SnAuSc(10-10) surface (P6_3mc), thickness t = 3.9 Å; r2SCAN+D3(BJ)-ATM; work function φ: 4.48 eV
Sc2Hf2N3 (C2/m), (110) surface, 9.1 Å film; DFT (r2SCAN); work function φ: 3.58 eV
Ir2Cu3Al5 (C2/m); DFT (r2SCAN); electronic density of states near the Fermi level (within about 0.4 eV): 0.291 states/eV per atom
W2CaB6 (Immm), Cl substitutional on B (8-fold site), substitution level 1/18; optB88-vdW; electronic density of states near the Fermi level (within about 0.4 eV): 0.266 states/eV per atom
SnAg2SSe2 (Cmc2_1); PET-MAD-S 1.6 (machine-learned potential); E_f: -0.29 eV atom⁻¹
Nb4Pd7Pt5 (Cm); DFT (r2SCAN); E_f: -0.60 eV atom⁻¹
GaCo2Ir(1 1 0) surface (F-43m), thickness t = 4.1 Å; vdW-DF (remark: doubtful: it includes the strain energy of another functional's geometry); surface energy σ: 1.59 J m⁻²
Hg4Pt4Zr (I4/mmm); MACE-MPA-0 (machine-learned potential); bulk modulus B0: 140 GPa